First-principles data

Al dopant at the coincidence-site-lattice interface between Mo(110) and two stacked graphene sheets (most favourable site, one solute atom every 1.12 nm², surface cells coinciding 16:22, rotation angle 6.2°, graphene strained -0.1%/-2.6%) was studied in r2SCAN+rVV10 (remark: an idealized interface, with no sites tried inside the graphene), where its d_min(Al-Mo) at the Al solute equals 2.67 Å, its d_min(Al-C) at the Al solute equals 3.23 Å, its Bader charge of solute Al equals 0.91 e and its V_Voronoi of the Al solute equals 17.2 Å³.